Calculated properties

r2SCAN+rVV10 gives Cs2PaS3 (Cmcm) a cell volume per atom of 37.0 A^3/atom. r2SCAN gives La₂Sn₉Sr (P4/mmm) a Fermi-level density of states of 0.55 per eV per atom. r2SCAN+U shifted to the HSE06 gap predicts that F₆FeIn (P3̄1c) has a photon energy hν at the 1 per micron onset of direct absorption of 5.44 eV, a calculated onset–gap separation (E_onset − E_gap) of 0.04 eV, a photon energy hν at the 10 per micron onset of direct absorption of 6.10 eV, an absorption coefficient at 589 nm from direct transitions of 0.00 per μm and a maximum theoretical PV efficiency for a 0.5-micrometer-thick absorber (direct absorption only) of 0.0 %. r2SCAN+rVV10 shifted to the HSE06 gap gives Br₆PuRb₂ (Fm3̄m) a long-wavelength refractive index of 1.85, an ε_∞ of 3.44, an optical constant n at 589 nm of 1.93, a photon energy hν at the 1 per micron onset of direct absorption of 2.65 eV, a calculated onset–gap separation (E_onset − E_gap) of 0.33 eV and a photon energy hν at the 10 per micron onset of direct absorption of 3.60 eV. r2SCAN gives Au₃CuLa₂Si₄ (P4̄m2) a λ_dip (reflectance) of 690 nm and a reflectance at the local minimum of the reflection spectrum of 47 %. r2SCAN+rVV10 predicts that Rb2OsCl4F2 (I4/mmm) has an energy above the ground-state hull of 7 meV per atom, an atomization energy per atom of 3.78 eV atom⁻¹, a ρ of 4.08 g/cc and a formation enthalpy with spin-orbit coupling of -1.854 eV atom⁻¹. r2SCAN+rVV10 shifted to the HSE06 gap predicts that Cs2CeAcSe4 (P2/m) has a long-wavelength refractive index of 2.04, an ε_∞ of 4.17, an optical constant n at 589 nm of 2.10, a birefringence in the long-wavelength limit of 0.065, an optical birefringence at 589 nm of 0.076 and a constringence of 23. r2SCAN predicts that Ba₄Sr₃Zn (P4/mmm) has a formation energy from the elements of -0.06 eV atom⁻¹. r2SCAN predicts that Pd2Au2In3 (Cmmm) has a width of the energy range where the principal components of Re ε differ in sign of 0.00 eV and an absorptive part ε_2 of the interband dielectric function averaged from 800 to 2500 nm of 35. r2SCAN gives MoPd₁₂Zn₃ (P4/mmm) a closest Pd–Zn contact distance of 2.70 Å, a closest Mo–Pd contact distance of 2.72 Å and a distance between nearest palladium atoms of 2.72 Å. r2SCAN gives Sr2Rh3ZnSb4 (P-4m2) a ρ of 7.62 g/cc. r2SCAN+U predicts that CsF₃Fe (Cmmm) has an energy above the ground-state hull of 20 meV per atom and a ρ of 5.24 g/cc. r2SCAN+U+rVV10 gives Br₉Cs₃RbV₂ (C2/m) a closest V–Br contact distance of 2.52 Å, a closest Rb–Br contact distance of 3.19 Å and a closest Cs–Br contact distance of 3.77 Å. HSE06 gives Br₂FKSn (P2₁/m) a calculated band gap E_g of 3.69 eV. HSE06 gives CoO₈S₂Sn (P1̄) a highest Co on-site moment magnitude within atom-centered spheres of 2.64 μ_B. r2SCAN predicts that La2Sc2Ge2O (I4/mmm) has a σ_abs/V for a small spherical nanoparticle in water at λ = 400–700 nm of 15 μm²/μm³ and a σ_abs/V for a small spherical nanoparticle in water at λ = 700–1350 nm of 5.5 μm²/μm³.